## rhombohedral Ag1 Al1 S2 (R3̄m, No. 166), hole transport
HSE06 + SOC results
maximum power factor divided by relaxation time at room temperature: 25 ×10¹⁰ W/(m K² s)
maximum power factor divided by relaxation time at 600 K: 55 ×10¹⁰ W/(m K² s)
maximum power factor divided by relaxation time at 900 K: 91 ×10¹⁰ W/(m K² s)

## tetragonal Ag2 Ga1 In1 Te4 (I4̄2m, No. 121)
r2SCAN+rVV10 results
DOS(EF) (with SOC): 0.003 per eV per atom